trigonal Sb3AsTe2 (space group P-3m1) by r2SCAN+D4 → density 6.36 g/cm³, energy above competing phases 29 meV/atom, states at Fermi level 0.04 per eV per atom
monoclinic FeNiSiP5 (space group C2/m) by DFT (r2SCAN) → volume 14.7 Å³ per atom
monoclinic Cs2Ti2O5 (space group C2/m), (110) surface by DFT (r2SCAN) → surface energy 0.42 J/m²
cubic Fe3CoN (space group Pm-3m) by DFT (r2SCAN) → formation energy -0.02 eV per atom
orthorhombic MnCrO4 (space group Cmcm) by r2SCAN+U → net magnetic moment 0.83 μB per atom [measured: Mn0.5Cr0.5O2 (alloy, orthorhombically distorted rutile, CaCl2 type, Pnnm): saturation moment per atom = 0.107 μB]
GdIn13Se21 (space group P3) by r2SCAN+rVV10 → bulk modulus 35 GPa
Zr4SiN2 (space group Cmcm) by DFT (r2SCAN) → shear modulus 102 GPa, Young's modulus 258 GPa
rhombohedral LiMg2AlTeSe3 (space group R-3m) by r2SCAN+rVV10 → density 3.99 g/cm³, energy above competing phases 75 meV/atom, cohesive energy 3.63 eV/atom
trigonal Nb4CoAl7 (space group P-3m1) by DFT (r2SCAN) → volume 15.3 Å³ per atom
GdIn6GaSe20 (space group P21), (10-1) surface by DFT (r2SCAN) → surface energy 0.06 J/m²
rhombohedral BaNi4O8 (space group R-3m) by r2SCAN+U, with faces that a learned potential relaxed and DFT didn't → formation energy of a 5 nm particle, from slabs that a learned potential relaxed and DFT didn't -1.151 eV per atom
tetragonal Y6ThIr6 (space group I4mm) by DFT (r2SCAN) → density 11.33 g/cm³, energy above competing phases 97 meV/atom, cohesive energy 6.45 eV/atom, states at Fermi level 0.45 per eV per atom
Bi4Te3S3 (space group R3m), (10-17) surface by r2SCAN+rVV10 → surface energy 0.50 J/m²
tetragonal LaDyO2Cl2 (space group P4/nmm) by r2SCAN+rVV10 → hole self-trapping energy 0.58 eV, depth of the self-trapped hole's level 1.74 eV, hole hopping barrier 0.00 eV
rhombohedral Sc2GeAs (space group R-3m), (10-17) surface by DFT (r2SCAN) → surface energy 0.99 J/m²
tetragonal ScRh2Sn (space group I4/mmm) by DFT (r2SCAN) → volume 16.4 Å³ per atom